r2SCAN meta-GGA run on amorphous InGaZnO4, In atom (bonded to 5 O; to 6 O without the defect; 2.45 Å from the defect) at an O vacancy (charge +2; the missing O was bonded to 2 In, 1 Ga and 1 Zn; nearest metals In at 2.3 Å, Zn at 2.4 Å, In at 2.5 Å, Ga at 2.8 Å and Zn at 3.3 Å) (remark: not checked against measurements; a learned potential made the glass; without the cell's charged background, about 0.2 eV higher per unit of positive charge; with the core hole its sign may differ) finished: initial-state indium 1s core-electron binding energy minus its mean value in the film without defects = 0.45 eV, change in the atom's initial-state In 1s binding energy on introducing the defect = 0.08 eV
HSE06 hybrid DFT run on bixbyite indium oxide, copper at the indium position (Cu_In), charge -1, spin 1/2, on the In site with 6 O at a mean 2.19 Å, about C2 symmetry, nucleus: O with 1 Cu at 1.99 Å and 3 In at 2.18 to 2.21 Å, 1.99 Å from the atom with the most spin, mean of 2 alike finished: a_iso(¹⁷O) = -44.8 MHz, ¹⁷O anisotropic hfi parameter (A∥ − a)/2 = -11.8 MHz, e²qQ/h for ¹⁷O = 1.70 MHz, nuclear quadrupole coupling asymmetry η = 0.41, ∫(ρ↑ − ρ↓) dV over the atom's Voronoi cell = 0.066 electrons, local s-channel spin population (PAW-sphere projection) = 0.005 electrons
r2SCAN+rVV10 run on H-terminated 4H-SiC(11-20), neutral Ge atom on Si's site, cell area 1.07 nm² finished: mean length of the Ge atom's bonds to the host (in the top atomic layer) = 1.96 Å, mean length of the Ge atom's bonds to the host (in the second atomic layer) = 1.96 Å, mean length of the Ge atom's bonds to the host (in the third atomic layer) = 1.96 Å, mean length of the Ge atom's bonds to the host (in the fourth atomic layer) = 1.96 Å, mean length of the Ge atom's bonds to the host (in the fifth atomic layer) = 1.96 Å
PW6B95-D3(BJ)//ωB97X-D3(BJ) run on reactant complex (RC) for the abstraction RuCl2(CO)3(g) + H(g) → RuCl(CO)3(g) + HCl(g), doublet state (remark: not checked against measurements) finished: H − H(separated reactants) at 298 K = -132.3 kJ/mol
optB88-vdW//rev-vdW-DF2 run on surface reaction AlH(CH3)2Br(ads) + TiBr3(ads) → Al(CH3)2Br(ads) + TiHBr3(ads) on Al-terminated Al3Ti(110) (remark: this method puts whole depositions too far uphill; the program warned about an electronic state; an adsorbate has partly split) finished: reaction energy with each species adsorbed separately = -0.25 eV
HSE06 hybrid DFT run on a-In-Ga-O (cation ratio In:Ga = 1:5), O vacancy (charge +1; the missing O was bonded to 3 Ga; nearest metals Ga at 1.7 Å, Ga at 1.9 Å, Ga at 2.3 Å, In at 3.5 Å and Ga at 3.7 Å) (remark: not checked against measurements; a learned potential made the glass) finished: energy relative to the average of the two neighboring charge states (positive if this form is never stable) = 1.47 eV
DD-PBE0 on HSE06 geometries run on monoclinic hafnium oxide, molybdenum at the hafnium position (Mo_Hf), charge -1, spin 3/2, about C1 symmetry, nucleus: Hf with 7 O at 2.05 to 2.26 Å, 3.38 Å from the atom with the most spin (remark: hardly checked against measurements for such a metal; the isotropic part lacks core polarization) finished: ¹⁷⁷Hf isotropic hyperfine parameter a_iso = 4.24 MHz, ¹⁷⁷Hf anisotropic hyperfine parameter b (A∥ = a + 2b) = -0.13 MHz
RPBE on r2SCAN geometries run on molybdenum phosphide (MoP) (P-6m2), ruthenium at an interstitial site (Ru_i) (remark: not checked against measurements) finished: solution energy of Ru relative to bulk Ru = 5.27 eV
ωB97M-V//ωB97X-D3(BJ) run on the gas-phase dissociative electron attachment e⁻ + Ru(cod)(CO)3 → Ru(cod)(CO)2⁻ + CO, cod: 1,5-cyclooctadiene (remark: not checked against measurements) finished: thermochemical threshold at 0 K = 0.32 eV
rev-vdW-DF2 run on solid Zn2(C7H16NO)2(Et)2 (C7H16NO has SMILES CN(C)CCC(C)(C)[O-]), molecular crystal, space group P21/c, Z = 2 in the primitive cell finished: dens. = 1.349 g cm⁻³, lattice repeat distance along the unique axis = 7.803 Å, lowest zone-center optical phonon frequency = 34 1/cm
ωB97X-D3(BJ) run on gaseous BrO2⁻, singlet, anion of: bromine dioxide finished: stockholder (Hirshfeld) charge on Br = 0.13 e, partial charge per O atom (Hirshfeld) = -0.56 e
ωB97M-V/SMD//B3LYP-D4 run on first transition state in the aqueous cleavage of the Si-C bond of Si(OH)3-CH3 (a cluster model of a low-k organosilicate) by HF, 3 further explicit waters, etchant at 1 mol/L, associative path; at this point: Si-F forms and H transfer finished: Si-C Wiberg bond order (bond to the leaving group) = 0.80, intrinsic atomic orbital partial charge on the central silicon atom = 1.82 e, leaving-carbon IAO charge = -0.92 e, Wiberg bond index of the forming Si–F bond = 0.20